Crystal	Symmetry	System	Functional	Spin polarisation near the Fermi level [%]	Largest spin moment on one atom [μB]
Fe4MnPtPd2	Pmmm	2 + 2 superlattice	GGA-PBEsol	-20.63	2.889